Calculations on AsBi4GaIn4 in Imm2 with r²SCAN yield a wavenumber of the lowest-lying optical phonon at the Brillouin zone centre (negative if imaginary) of 21.85 cm-1.